According to DFT-r2SCAN, substitutional Ag solute on the Os site at the (0001) deformation fault (I2) in Os (P63/mmc) has a silver Bader net charge at the nearest site to the fault plane of 0.00 e, a nearest-neighbor distance of Ag on the site nearest the fault plane of 2.759 Å, a silver Bader net charge away from the fault (bulk-like site) of 0.00 e, a d_NN(Ag) far from the fault of 2.728 Å and a relaxation volume at a bulk-like site far from the fault plane of 2.3 Å^3.